{"formula": "cubic Al8 As7 Sb1", "sg": "F-43m", "case": "B at the Al position, ordered-alloy host, Wyckoff position 16e, coordinated by 3 As and 1 Sb (mean bond length 2.49 Å)", "xc": "r2SCAN", "Bader charge of the B atom (defect charge 0) [e]": 0.13}
{"formula": "cubic CdTe", "case": "interstitial B", "xc": "r²SCAN+rVV10", "Bader charge of the B atom (defect charge +3) [e]": 0.06, "Bader charge of the B atom (defect charge +1) [e]": -0.02, "Bader charge of the B atom (defect charge 0) [e]": -0.21, "Bader charge of the B atom (defect charge -1) [e]": -0.21}
{"formula": "3R-MoS2", "case": "interstitial B", "xc": "r²SCAN+rVV10", "Bader charge of the B atom (defect charge -2) [e]": 0.29}